According to PBEsol, at 300 K with vibrations, InGe3Si6 (I-4m2) has a PBEsol volume at 300 K including vibrational effects of 22.04 Å³/atom. At the PBEsol, at 300 K with vibrations level, Cu6P2S (I4/mmm) shows a PBEsol volume at 300 K including vibrational effects of 13.67 Å³/atom. According to PBEsol, at 300 K with vibrations, Y3Rh2B14 (P2/m) has a PBEsol volume at 300 K including vibrational effects of 10.01 Å³/atom. At the PBEsol, at 300 K with vibrations level, Th₄Os₃ (No. 220) shows a PBEsol volume at 300 K including vibrational effects of 24.02 Å³/atom. According to PBEsol, at 300 K with vibrations, Nb₂SnSb₃ (No. 42) has a PBEsol volume at 300 K including vibrational effects of 21.72 Å³/atom. According to PBEsol, at 300 K with vibrations, DyMgIn (P-62m) has a PBEsol volume at 300 K including vibrational effects of 24.84 Å³/atom. At the PBEsol, at 300 K with vibrations level, TbRu₂CP (No. 63) shows a PBEsol volume at 300 K including vibrational effects of 14.43 Å³/atom. According to PBEsol, at 300 K with vibrations, hafnium tin carbide MAX phase has a PBEsol volume at 300 K including vibrational effects of 17.09 Å³/atom.